DFT results

| Crystal | Space group | System | Theory | Remark | Work function [eV] |
|---|---|---|---|---|---|
| (110)-oriented tetragonal TiTa4Mn5 surface | P4/mmm, No. 123 | 4.3 Å film | DFT-PBEsol | - | 4.5 |
| monoclinic FeNb2S6 | C2/m, No. 12 | 2D sheet, 1 layer | rVV10 | - | 5.8 |
| (100)-oriented tetragonal ZrIrPtZn surface | I-4m2, No. 119 | 10.2 Å film | DFT-r2SCAN | - | 4.3 |
| La3GeN | - | film, in (100) orientation,, about 10 Å thick (on the ordered crystal's own axes) | DFT (LDA) | - | 2.3 |
| (100)-oriented tetragonal CaPd4In2 surface | P4_2/mnm, No. 136 | 3.9 Å film | DFT-r2SCAN | - | 4.2 |
| (010)-oriented monoclinic Sc6SiSe5 surface | C2/m, No. 12 | 17.2 Å film | DFT-PBEsol | - | 3.1 |
| (110)-oriented monoclinic Mg2PdAu8 surface | C2/m, No. 12 | 11.6 Å film | DFT-HSE06 | - | 4.4 |
| (100)-oriented orthorhombic Rh2Sb surface | Pnma, No. 62 | 5.7 Å film | r2SCAN+D3(BJ)-ATM | - | 4.6 |
| MgY2Ag | - | film, in (110) orientation,, about 10 Å thick, with Au for the outermost Ag | DFT-r2SCAN | - | 3.7 |
| (010)-oriented orthorhombic TiRu3P2 surface | Pmc2_1, No. 26 | 13.6 Å film | r2SCAN+D3(BJ) | - | 4.0 |
| Ti3In | Pm-3m | (111) surface, 9.5 Å film | r2SCAN+SOC | - | 4.4 |
| (100)-oriented tetragonal LaCuAlSi2 surface | I-4m2, No. 119 | 4.1 Å film | DFT-HSE06 | - | 3.9 |
| ScBiSb2Se6 | - | point defect V(Sb)^× (3-fold site) in a sheet, 20-atom cell | mTASK | doubtful | 5.8 |
| (11-20)-oriented trigonal ScAu2Zn2Ga surface | P-3m1, No. 164 | 8.9 Å film | DFT-r2SCAN | - | 4.3 |
| (100)-oriented orthorhombic Y3IrO surface | Cmcm, No. 63 | 7.3 Å film | DFT-r2SCAN | - | 3.1 |
| (100)-oriented orthorhombic YCoSn surface | Pnma, No. 62 | 10.8 Å film | EV93 | - | 3.8 |